Calculated properties

Task: estimate the r²SCAN on HSE06 geometries result for Si on C's site in 4H-SiC (space group P63mc) (4H polytype, charge +1, spin 1/2, on the quasi-cubic site of C, about C1 symmetry).
Answer: N↑ − N↓ summed over all C atoms 0.56 electrons and N↑ − N↓ summed over all Si atoms 0.43 electrons